DFT results

At the SevenNet-l3i5 (machine-learned potential) level, AlIn2N2P in Imm2, orthorhombic (remark: without LO-TO splitting) shows a maximum zone-center phonon frequency (no LO-TO splitting) of 597 cm-1.
According to PET-OMat-S (machine-learned potential), Pd6PtGe4 in P3m1 (remark: without LO-TO splitting) has a maximum zone-center phonon frequency (no LO-TO splitting) of 232 cm-1.